Calculated properties

Crystal & Symmetry & Functional & Formation energy from the elements [eV per atom] \\
\hline
OsMg$_{6}$S$_{6}$O$_{2}$ & I4/mmm & r2SCAN meta-GGA & -1.47 \\